Calculated properties

Formula & Symmetry & System & Method & Remark & Result \\
\hline
TiMo2Se2Te4 & P3m1 & Br substituting for Te (site 2 of 4), 1 in 16 & M06-SX & - & calculated largest E$_g$ near the Fermi energy 0.649 eV; calculated HOMO-LUMO gap 0.000 eV; total magnetization of the cell 1 μ_B; highest spin moment of any atom 0.156 μ_B \\
CdCs$_4$F$_{12}$Ni$_3$ & R$\bar{3}$m & point defect $\mathrm{V_{Cs}}$ (q = 0) (site 1 of 2), supercell of 40 atoms & HSEsol & - & calculated largest E$_g$ near the Fermi energy 3.196 eV; calculated HOMO-LUMO gap 0.038 eV; total magnetization of the cell 13 μ_B; highest spin moment of any atom 2.099 μ_B \\
Na$_2$O$_3$Pd & C2/m & point defect $\mathrm{Li_{i}}$ (q = 0), supercell of 36 atoms & hybrid DFT (HSE06) & - & calculated largest E$_g$ near the Fermi energy 1.899 eV; calculated HOMO-LUMO gap 1.899 eV; total magnetization of the cell 1 μ_B; highest spin moment of any atom 0.599 μ_B \\
In4GaAl2N7 & Cm & neutral Ga-on-In antisite (site 3 of 4), 28-atom cell & DFT (LDA) & - & calculated largest E$_g$ near the Fermi energy 0.722 eV; calculated HOMO-LUMO gap 0.722 eV \\
Ga3AlNP3 & Pmm2 & Ge substituting for Al, 1 in 4 & DFT-PBEsol & - & calculated largest E$_g$ near the Fermi energy 0.498 eV; calculated HOMO-LUMO gap 0.000 eV \\
AgBC4N4 & P-43m & Se substituting for N, 1 in 16 & r²SCANh & doubtful: the cell isn't fully relaxed & calculated largest E$_g$ near the Fermi energy 2.978 eV; calculated HOMO-LUMO gap 0.000 eV; total magnetization of the cell 1 μ_B; highest spin moment of any atom 0.420 μ_B \\
AsSb$_3$Se$_6$ & P2$_1$/m & point defect $\mathrm{Bi_{As}}$, 1/4 substitution & HSE06+D3(BJ) & - & calculated largest E$_g$ near the Fermi energy 0.550 eV; calculated HOMO-LUMO gap 0.550 eV \\
cesium strontium chloride & P4/mbm & point defect $\mathrm{Br_{Cl}}$ (2-fold site), 1/18 substitution & hybrid DFT (HSE06) & - & calculated largest E$_g$ near the Fermi energy 6.303 eV; calculated HOMO-LUMO gap 6.303 eV \\
AgCd2AlTe4 & I-42m & Ge substituting for Al, 1 in 4 & hybrid DFT (HSE06) & - & calculated largest E$_g$ near the Fermi energy 0.736 eV; calculated HOMO-LUMO gap 0.000 eV \\
GaKPo$_2$ & I4/mcm & - & hybrid DFT (HSE06) & - & calculated largest E$_g$ near the Fermi energy 1.042 eV; calculated HOMO-LUMO gap 1.042 eV \\
CaCl$_6$CsMn & C2 & point defect $\mathrm{Cu_{i}}$ (q = 0), supercell of 27 atoms & hybrid DFT (HSE06) & - & calculated largest E$_g$ near the Fermi energy 2.115 eV; calculated HOMO-LUMO gap 0.777 eV; total magnetization of the cell 15 μ_B; highest spin moment of any atom 4.512 μ_B \\
CdMg$_4$O$_8$Zn$_3$ & P3m1 & point defect $\mathrm{Zn_{Mg}}$ (q = 0) (site 4 of 4), supercell of 48 atoms & hybrid DFT (HSE06) & - & calculated largest E$_g$ near the Fermi energy 2.255 eV; calculated HOMO-LUMO gap 2.255 eV \\